DFT results

At the HSE06 level, the C_B-O_N complex in zinc-blende boron nitride (charge -1, spin 1/2, about Cs symmetry, nucleus: B with 4 N at 1.55 to 1.61 Å, 2.6 Å from the atom with the most spin, mean of 2 alike) (remark: in a test radical the isotropic part was over 25% off the all-electron value) shows an A(¹¹B) principal value (smallest in magnitude) of 17.1 MHz, a middle ¹¹B hyperfine tensor eigenvalue (ordered by magnitude) of 17.7 MHz, a largest-magnitude principal value of the ¹¹B hyperfine tensor of 24.0 MHz and a core-polarization correction to the ¹¹B Fermi-contact hyperfine coupling of -1.60 MHz.